DFT results

According to DFT (r2SCAN), Sn at the Σ3 symmetric tilt GB (coherent twin, plane (112), axis [1-10]) in bcc Mo (dopant on Mo site, 2.74 dopant atoms/nm²) has a min. Sn-Mo interatomic distance, d_min of 2.79 Å, a Bader charge on the tin solute of -0.22 e and a grain boundary expansion relative to the clean boundary, measured along the boundary normal of 0.08 Å.